DFT results

Crystal & Symmetry & System & Functional & Remark & Incompressibility [GPa] & expt. \\
\hline
VRuSi & F-43m & - & MACE-MPA-0 (machine-learned potential) & - & 184 & - \\
RuNiSi2 & P2_1 & - & DFT-LDA & - & 241 & - \\
YSc4InN6 & C2/m & - & PET-OMAD-S (machine-learned potential) & - & 187 & - \\
In2GaN3 & Cm & - & MACE-MPA-0 (machine-learned potential) & - & 124 & - \\
rock-salt LaP & Fm-3m & - & DFT (PBEsol) & - & 79 & bulk modulus = 67 GPa \\
wurtzite LiBr & P63mc & - & r²SCAN+D3(BJ) & - & 23 & LiBr (rocksalt, Fm-3m): bulk modulus = 23.8 GPa (293 K) \\
B20 CoGe & P2_13 & - & DFT (PBEsol) & - & 188 & - \\
ordered HgSe0.5Te0.5 & R3m & - & DFT (PBEsol) & - & 46 & - \\
ordered InSe0.5S0.5 & P-3m1 & - & PBE+D3(BJ) & - & 28 & - \\
ErHf2Zr & Pmm2 & - & PET-OMat-S (machine-learned potential) & - & 82 & - \\
Cu6GaGe & Pmm2 & - & PET-OMAD-S (machine-learned potential) & - & 130 & - \\
ordered Sn0.5Ge2.5N4 & F-43m & - & PET-MAD-S 1.6 (machine-learned potential) & - & 222 & - \\
Bi2P2Se3 & R-3m & - & PET-MAD-S 1.6 (machine-learned potential) & doubtful: it relaxed to a cell whose proportions differ from the given one's by over 8% & 26 & - \\
Ag & - & - & rSCAN & - & 106 & bulk modulus = 105 GPa (adiabatic) \\
ordered AlTe0.5Se0.5 & R3m & - & PBE+D3(BJ) & - & 28 & - \\
Be3ZnO4 & I-42m & - & MACE-MPA-0 (machine-learned potential) & - & 180 & - \\
HgBe2S2Se & Imm2 & - & SevenNet-0+D3(BJ) (machine-learned potential) & - & 63 & - \\
FeC2N2Te2 & C2/m & - & DFT-LDA & - & 35 & - \\
PtIr3Ge2Si2 & Amm2 & - & MACE-MPA-0 (machine-learned potential) & - & 185 & - \\
PbSiC2 & R3m & at the lattice parameters of SnSiC2 & DFT (PBE) & - & 183 & - \\
Na4LiF5 & R-3m & - & SevenNet-l3i5 (machine-learned potential) & - & 47 & - \\
rock-salt AgBr & - & initial structure: rock salt & DFT (PBEsol) & - & 52 & bulk modulus = 40.6 GPa \\
Mg5Cu2O7 & C2/m & - & SevenNet-0 (machine-learned potential) & - & 164 & - \\
CdCoS2 & R3m & - & PET-OMat-S (machine-learned potential) & - & 67 & - \\
Ga3AlAs3Sb & Pm & - & PET-OMat-S (machine-learned potential) & - & 55 & - \\
Cd2HgTe3 & P3m1 & - & Stillinger-Weber (force field) & - & 43 & - \\
TaSi7C8 & R3m & - & MACE-MPA-0 (machine-learned potential) & - & 206 & - \\
YPb3 & Pm-3m & - & DFT (PBE) & - & 49 & - \\
CoCuAl2 & P4/mmm & - & MACE-MPA-0 (machine-learned potential) & - & 161 & - \\
ZnAl7 & R-3m & - & PET-MAD-S 1.6 (machine-learned potential) & - & 84 & - \\
InGa2P3 & P63mc & - & DFT (PBE) & - & 68 & - \\
ordered SnS0.5Se0.5 & P4/mmm & at the lattice parameters of Pb2SSe & PET-OMAD-S (machine-learned potential) & - & 33 & - \\